## Ca4ZnO5 (I4)
vdW-DF3-opt1 results
remark: doubtful
hole eff. mass (directional harmonic avg.): 2.173 mₑ